DFT results

HSE06 on r2SCAN geometries gives P-site C at the (111) ISF in GaP (gallium(III) phosphide) [F4̄3m] (defect charge of -1) (remark: not checked against measurements) a dopant segregation energy at the site closest to the fault plane, taken from the side of the polar fault with the lower dopant energy, negative values meaning segregation is favored of 0.049 eV and a dopant segregation energy at the most favorable site near the fault, taken from the side of the polar fault with the lower dopant energy, negative values meaning segregation is favored of 0.005 eV.
RPBE on r2SCAN geometries predicts that Pt on Ru's site at the top of the slip by 1/3[1-100] on (0001) in Ru [P63/mmc] (remark: not checked against measurements; the reference site may not be converged) has an E_seg at the site nearest the fault plane, negative for binding of -0.328 eV.
PBEsol on rescaled r2SCAN geometries (VASP) predicts that Al replacing Si at the coherent twin interface with (111) twin plane in Si (elemental silicon) [Fd3̄m] (defect charge of -1) (remark: not checked against measurements) has an E_seg at the site nearest the fault plane, negative for binding of -0.023 eV.
PBEsol on r2SCAN geometries gives Sc solute atom at an Re lattice site near the I2 SF on (0001) of Re (rhenium) [P6₃/mmc] (remark: not checked against measurements) an E_seg at the site nearest the fault plane, negative for binding of -0.627 eV.
PBEsol on r2SCAN geometries gives Be on Rh's site at the coherent twin boundary on (111) in Rh [Fm-3m] (remark: not checked against measurements) an E_seg at the site nearest the fault plane, negative for binding of -0.108 eV.
PBEsol on r2SCAN geometries gives Ge on Si's site at the extrinsic stacking fault on (111) in SiC [F-43m] (charge 0) (remark: not checked against measurements) an E_seg at the site nearest the fault plane, negative for binding of 0.016 eV and a ΔE_seg (most favorable site near the fault, negative = segregation favored) of -0.017 eV.
r²SCAN predicts that As_N at the (0001) I1 stacking fault in AlN (aluminium nitride) [P6₃mc] (defect charge of 0) (remark: not checked against measurements) has an E_seg at the site nearest the fault plane, negative for binding of -0.252 eV and a Δγ per 1% of sites (dilute random solution estimate) of -0.9 mJ/m².
RPBE on r2SCAN geometries gives V_Cu at the (111) CTB (coherent twin boundary) in Cu (copper) [Fm3̄m] (remark: not checked against measurements) an E_seg at the site nearest the fault plane, negative for binding of 0.001 eV.